{"compound": "MoSi2", "space_group": "I4/mmm", "system": "dissolved Cu, rich limits set by the pure elements or spontaneous vacancies, ignoring other compounds", "method": "RPBE on r²SCAN geometries", "remark": "the same calculation in r2SCAN missed its lab check; may not be converged with the cell's size; this route is in doubt", "equilibrium activation energy for diffusion by the Mo vacancy mechanism, relative to its most stable site (Mo-rich limit) [eV]": 11.64, "equilibrium E_a for Si-vacancy-assisted diffusion from the ground-state site, Mo-rich [eV]": 2.36, "equilibrium E_a for Mo-vacancy-assisted diffusion from the ground-state site, Si-rich [eV]": 8.19, "equilibrium activation energy for diffusion by the Si vacancy mechanism, relative to its most stable site (Si-rich limit) [eV]": 3.05}
{"compound": "orthorhombic MoN", "space_group": "Pnma, no. 62", "system": "cobalt impurity atoms dissolved, chemical potentials bounded by the elemental phases or spontaneous vacancy formation, competing compounds not considered", "method": "RPBE on r²SCAN geometries", "remark": "the same calculation in r2SCAN missed its lab check; the perfect host can distort, which makes this less sure; this route is in doubt", "equilibrium activation energy for diffusion by the Mo vacancy mechanism, relative to its most stable site (Mo-rich limit) [eV]": 2.64, "equilibrium E_a for Mo-vacancy-assisted diffusion from the ground-state site, N-rich [eV]": 2.20}